Compound & Symmetry & Case & Method & Remark & Elastic Debye temperature [K] \\
\hline
ScInN2 & Cmmm & 1 + 1 superlattice & PET-OMat-S (machine-learned potential) & - & 364.5 \\
ordered YSn$_{0.5}$Ge$_{0.5}$ & Amm2 & 1/1 superlattice & MACE-MPA-0 (machine-learned potential) & - & 303.9 \\
LaYRh$_{2}$In$_{4}$ & Amm2 & 1/1 superlattice & PET-OMat-S (machine-learned potential) & - & 213.3 \\
LiLa2AuO2TeS & Pmm2 & 1 + 1 superlattice & MACE-MPA-0+D3(BJ) (machine-learned potential) & - & 258.6 \\
K$_{4}$Sn$_{2}$Ge$_{2}$As$_{2}$SbP & Cm & 1/1 superlattice & SevenNet-l3i5 (machine-learned potential) & - & 173.2 \\
MoPt2-type VNi$_{2}$ & - & - & DFT-r2SCAN & - & 501.8 \\
CdZn$_{2}$SeTe$_{2}$ & C222 & - & DFT-PBEsol & - & 220.1 \\
Fe$_{3}$Co$_{2}$Ir$_{2}$Cu & P4mm & 1/1 superlattice & MACE-MPA-0 (machine-learned potential) & - & 356.3 \\
Ba2Sr2AgAuO4F2 & Cm & 2 + 2 superlattice & DFT-PBEsol & - & 178.7 \\
LiCoIrSi & R-3m & 2/2 superlattice & DFT-r2SCAN & - & 514.1 \\
nickel monoboride & Cmcm & - & DFT-r2SCAN & - & 683.5 \\
Sr3Ca3SeTeS4 & P1 & 1 + 1 superlattice & PET-OMat-S (machine-learned potential) & - & 318.4 \\
Cs$_{2}$AuCuTe$_{2}$ & C2/m & - & PET-OMat-S+D3(BJ) (machine-learned potential) & - & 84.58 \\
SrGeN & P4/nmm & - & DFT-HSE06 & - & 308.2 \\
Eu$_{2}$Li$_{2}$Te$_{2}$HF & P-4m2 & 1/1 superlattice & SevenNet-0 (machine-learned potential) & - & 222.0 \\
LaAlTe$_{2}$ & Pm & - & DFT-PBEsol & - & 258.5 \\
Li$_{2}$TaNbO$_{4}$ & P-3m1 & 2/2 superlattice & DFT-PBEsol & - & 594.8 \\
Sr$_{2}$Al$_{2}$Sn$_{3}$ & C2/m & - & SevenNet-l3i5 (machine-learned potential) & - & 177.6 \\
YPtSiGe & Amm2 & 1/1 superlattice & PET-OMAD-S (machine-learned potential) & - & 259.6 \\
Cs$_{2}$BaSrSb$_{2}$ & Pccm & 1/1 superlattice & DFT-PBEsol & - & 111.1 \\
ordered Ba$_{0.5}$Sr$_{0.5}$O$_{2}$ & C2/m & 1/1 superlattice & MACE-MPA-0 (machine-learned potential) & - & 368.3 \\
ordered Mg$_{0.5}$Zn$_{0.5}$S & P3m1 & 2/2 superlattice & DFT-r2SCAN & - & 354.4 \\
IrNi3 & Imm2 & - & SevenNet-0 (machine-learned potential) & - & 348.5 \\
LaBr2I & P21/m & - & DFT-PBEsol & - & 174.2 \\
MgAl$_{2}$Se$_{2}$S$_{2}$ & C2 & 1/1 superlattice & PET-OMAD-S (machine-learned potential) & - & 299.8 \\
ordered Al$_{0.5}$Ga$_{0.5}$N & P3m1 & 1/1 superlattice & DFT-HSE06 & - & 753.7 \\
Ti6AlSn & P-6m2 & 1 + 1 superlattice & PET-MAD-S 1.6 (machine-learned potential) & - & 360.3 \\
Ba$_{2}$MoWO$_{8}$ & I-4 & 1/1 superlattice & PET-OMat-S (machine-learned potential) & - & 264.0 \\
Ta2CoAgCu4 & Pmm2 & 1 + 1 superlattice & EAM (force field) & doubtful: it relaxed to a cell whose proportions differ from the given one's by over 8% & 280.8 \\
ordered Cr$_{3}$Sn$_{0.5}$Ge$_{0.5}$ & P-6m2 & 1/1 superlattice & PET-OMat-S (machine-learned potential) & - & 426.9 \\
BaSrFeRuO$_{6}$ & F-43m & 1/1 superlattice & PET-OMat-S (machine-learned potential) & not the ground state & 510.5 \\
MgZn$_{3}$Hg$_{2}$Te$_{2}$Se$_{4}$ & Cm & - & PET-OMAD-S (machine-learned potential) & - & 185.4 \\